* PbMg<sub>2</sub>O<sub>4</sub> in Pmma, start: r²SCAN, carriers: holes: G0W0@r2SCAN, with spin-orbit coupling where it matters, averaged at 300 K direction-averaged hole mass from G0W0 4.30 m_e